Simulation summary

According to r²SCAN+U, Tl2AcNp3O12 (C2/m) has a nearest-neighbour Np–O distance of 1.85 angstrom, a nearest-neighbour Tl–O distance of 2.65 angstrom and a nearest-neighbour Ac–O distance of 2.75 angstrom.

According to r²SCAN+rVV10 shifted to the HSE06 gap, triclinic C9H11FN2O3 (P-1) has a lowest photon energy with direct absorption coefficient α_dir ≥ 1 μm⁻¹ of 4.12 eV, a computed absorption edge offset above Eg of 0.00 eV, a lowest photon energy with direct absorption coefficient α_dir ≥ 10 μm⁻¹ of 4.12 eV, an α_dir(589 nm) of 0.00 per μm and a limiting efficiency of a 0.5-micrometre-thick solar cell based on the direct absorption spectrum of 0.0 %.

According to r2SCAN meta-GGA, tetragonal Ba2Au4GaSi3 (P-4m2) has an interband ε2 at 0.5 eV of 47, an interband ε2 at 0.75 eV of 32, an interband ε2 at 1 eV of 22, an interband ε2 at 1.25 eV of 19, an interband ε2 at 1.5 eV of 16 and an interband ε2 at 2 eV of 13.

At the r²SCAN shifted to the HSE06 gap level, monoclinic SrAuTeO6 (C2) shows a static refractive index n(0) of 2.20, a high-frequency dielectric constant of 4.83, a real refractive index (589 nm) of 3.11, a Δn(λ → ∞) of 0.385, a birefringence Δn at 589 nm of 1.989 and a lowest photon energy with direct absorption coefficient α_dir ≥ 1 μm⁻¹ of 2.09 eV.